{"compound": "Al3Ti", "space_group": "I4/mmm, #139", "system": "O interstitial (O(i)), p(H2O) = p(H2) = 1 bar, assuming no compound formation", "method": "RPBE on rescaled r²SCAN geometries", "remark": "not checked against measurements", "log₁₀ solubility of O (O/host atomic ratio) at 100 °C": -7.7, "log₁₀ solubility of O (O/host atomic ratio) at 400 °C": -4.9, "log₁₀ solubility of O (O/host atomic ratio) at 800 °C": -3.5}
{"compound": "reaction star-C4* → CCC* + C* on Ni/Si-terminated NiSi(111)", "system": "star-C4: three bare carbon atoms around a fourth", "method": "rev-vdW-DF2", "remark": "this method missed its lab check; the surface itself rearranges", "intrinsic activation energy of the surface step, from the adsorbed reactant [eV]": 1.32}
{"compound": "gaseous PbO", "system": "name: lead monoxide", "method": "binary-encounter-Bethe (BEB) theory on Hartree-Fock orbitals with an ωB97M-V threshold", "remark": "not checked against measurements; its ionization threshold is unsure; too low, as an outer core shell is left out", "total cross section for ionization by electron impact at 70 eV [Å²]": 5.93, "total cross section for ionization by electron impact at 100 eV [Å²]": 5.66, "total cross section for ionization by electron impact at 200 eV [Å²]": 4.40, "total cross section for ionization by electron impact at 500 eV [Å²]": 2.55, "total cross section for ionization by electron impact at 1000 eV [Å²]": 1.54}
{"compound": "Sr/Hf co-substituted wurtzite AlN with cation-site fractions of 25% Sr and 25% Hf", "system": "zero pressure, one Al24Sr12Hf12N48 SQS, single-domain state", "method": "PBEsol", "remark": "the same calculation in r2SCAN+rVV10 missed its lab check", "piezoelectric tensor component d33 [pm/V]": 27.1, "piezoelectric tensor component d31 [pm/V]": -10.4, "piezoelectric tensor component d15 [pm/V]": -5.3, "substrate-clamped piezoelectric response d33,f along c [pm/V]": 12.13}